Simulation summary

With DFT-HSE06, we obtain for the (110) surface of MgLa2Al [Fm-3m] (13.5 Å film) (remark: doubtful: it includes the strain energy of another functional's geometry) a surface energy of 0.92 J/m2.

With BEEF-vdW, we obtain for Bi(W) in scheelite-type barium tungsten oxide (site fraction 1/4) a net spin moment of the cell of 1 μB and a largest spin moment on one atom of 0.209 μB.

With DFT-r2SCAN, we obtain for the (100) surface of Al3CuRu2 [P4/nmm, No. 129] (6.3 Å thick) a work function of 4.86 eV.

Calculations on neutral Vac(Sc) in F6ScV [Fm-3m, No. 225] (32 atoms per supercell) with DFT-PBEsol yield a density of states within about 0.4 eV of the Fermi level of 0.350 states/eV per atom, a spin polarisation near the Fermi level of 96.51 %, a net spin moment of the cell of 5 μB and a largest spin moment on one atom of 1.540 μB.

With SOGGA, we obtain for Pd substituting for Cu (6-fold site) in CuFeSb [R-3m] (1 in 8) a density of states within about 0.4 eV of the Fermi level of 0.817 states/eV per atom, a spin polarisation near the Fermi level of -41.36 %, a net spin moment of the cell of 13.78 μB and a largest spin moment on one atom of 1.999 μB.

With HISS, we obtain for the (110) surface of half-Heusler RuSbV [F-43m, No. 216] (8.4 Å thick) an ionization potential of 4.83 eV.

With DFT-HSE06, we obtain for Si(Ge) in Ge2Ir [Fm-3m, No. 225] (site fraction 1/16) a density of states within about 0.4 eV of the Fermi level of 0.363 states/eV per atom.

Calculations on Ga(Sn) in Br6CaSn2 [C2/m, No. 12] (site fraction 1/6) with PET-OMat-S (machine-learned potential) (remark: doubtful: it includes the strain energy of another functional's geometry) yield a substitution energy of 0.91 eV.